{"formula": "ordered Sc0.875In0.125N", "sg": "C2/m", "case": "under biaxial strain of +0.5% in the (010) plane", "xc": "r²SCAN+D3(BJ)-ATM", "calculated band gap [eV]": 0.82}